DFT results

Crystal; Space group; System; Functional; Remark; Result
Zr2TiNiSi4; Pm; -3% biaxial strain in the (100) plane; DFT (PBE); -; "density of states within about 0.2 eV of the Fermi level 0.528 states/eV per atom; energy relative to the unstrained cell 20.40 meV/atom; mean in-plane stress, positive in tension -7.276 GPa"
ordered Zr0.5Ti0.5N; R-3m; -; DFT (PBEsol); -; "density of states within about 0.2 eV of the Fermi level 0.400 states/eV per atom; mean Fermi velocity 6.636 10⁵ m/s"
AgCuAl; P3m1; +4.5% shear strain between [1-100] and [11-20]; DFT (PBEsol); doubtful: the k-mesh, or the interpolation on it, may be too coarse; density of states within about 0.2 eV of the Fermi level 0.293 states/eV per atom
CuSnO2; P4mm; -; DFT-LDA; -; "density of states within about 0.2 eV of the Fermi level 0.458 states/eV per atom; mean Fermi velocity 3.146 10⁵ m/s"
CoNiSi4; P4/mmm; +0.75% uniaxial strain along [100]; DFT (PBE); -; "density of states within about 0.2 eV of the Fermi level 0.197 states/eV per atom; energy relative to the unstrained cell 0.406 meV/atom; uniaxial stress, positive in tension 1.538 GPa"
HfVO4; I-4m2; started as I-4m2; DFT (PBEsol); -; "density of states within about 0.2 eV of the Fermi level 0.552 states/eV per atom; spin polarisation near the Fermi level 94.27 %; largest spin moment on one atom 0.995 μB"
B2 CoGa; Pm-3m; +1.6% uniaxial strain along [111], other dimensions held; WC; -; "density of states within about 0.2 eV of the Fermi level 0.645 states/eV per atom; mean Fermi velocity 2.473 10⁵ m/s"
rock-salt yttrium monoarsenide; -; on the lattice of ErAs; r2SCAN meta-GGA; -; density of states within about 0.2 eV of the Fermi level 0.081 states/eV per atom